DFT results

At the HSE06 level, Mg on Al's site next to a vacancy of N in wurtzite AlN in P63mc (charge +1, spin 1/2, about Cs symmetry, nucleus: Al with 4 N at 1.87 to 1.92 Å, 2.98 Å from the atom with the most spin, mean of 2 alike) shows a quadrupole coupling eQVzz/h of ²⁷Al of -3.07 MHz, a field-gradient asymmetry η of 0.88, a net spin on the atom (in its Voronoi cell) of 0.003 electrons, a net s spin on the atom (in its PAW sphere) of 0.001 electrons, a net p spin on the atom (in its PAW sphere) of 0.001 electrons and a net d spin on the atom (in its PAW sphere) of 0.001 electrons.